{"compound": "La2OS2", "space_group": "P21/c", "method": "r2SCAN", "ΔEf [eV atom⁻¹]": -3.00}
{"compound": "CsPbO(CO3)", "space_group": "Cm", "method": "r2SCAN", "ΔEf [eV atom⁻¹]": -1.51}